Simulation summary

a-Al2O3 with a surface OH coverage of 7.2 per nm², reaction O-H* + MoCl5 → O-MoCl4* + HCl at a full inhibitor layer of CF3COOH (bound by CF3COOH + OH* → C2O2F3* + H2O; 3.6 per nm²), 1.11 nm² cell, gas at 10 Pa; transition-state theory on r2SCAN+rVV10 (remark: not checked against measurements; one patch of a glass that a learned potential made; the slab has a lower form; with estimated vibrations); activation energy for reaction out of the adsorbed state from the Arrhenius equation at 400 °C 2.07 eV; base-10 logarithm of the Arrhenius A factor for reaction from the adsorbed precursor state in s⁻¹ at 400 °C 13.2; lg(k/s⁻¹) for the reaction starting from the adsorbed state, 400 °C -2.3; log10 of the back-reaction rate constant in s⁻¹ at 400 °C 5.3; lg of the reactive collision probability at the surface at 400 °C -15.9
a-SiO2 with a surface OH coverage of 4.1 per nm², reaction [C4H9O3P]H* + RuO4 → [C4H9O3P]ORuO2(OH)* at a full inhibitor layer of butylphosphonic acid (bound by BuPO3H2 + OH* → PC4H10O3* + H2O; 3.4 per nm²), 1.45 nm² cell, gas at 10 Pa; transition-state theory on HSE06-D3(BJ)//r2SCAN+rVV10 (remark: not checked against measurements; its electronic state is in doubt; one patch of a glass that a learned potential made; the slab has a lower form; with estimated vibrations); activation energy for reaction out of the adsorbed state from the Arrhenius equation at 250 °C 1.04 eV; lg(k/s⁻¹) for the reaction starting from the adsorbed state, 250 °C 2.2; log10 of the back-reaction rate constant in s⁻¹ at 250 °C -10.8; lg of the reactive collision probability at the surface at 250 °C -8.6